Simulation summary

When Al on the Ge site in trigonal In₃CoSc₃Ge₂ (P31m) (1 of 6 replaced) is calculated with LDA, the density of states within about 0.4 eV of the Fermi level is 0.434 states/eV per atom.